compound	case	functional	remark	mean octahedron–anion–octahedron bond angle [deg]	max(abs(α − 90°), abs(β − 90°), abs(γ − 90°)) [deg]
PrAlO3 (perovskite)	space group R-3c, zero stress, pseudocubic axes with a ≤ b ≤ c	DFT (LDA)	not checked against measurements	165.8	0.4
YAlO3 (perovskite)	equilibrium Pnma lattice, pseudocubic axes a, b, c from shortest to longest	DFT-PBEsol	not checked against measurements	151.4	1.8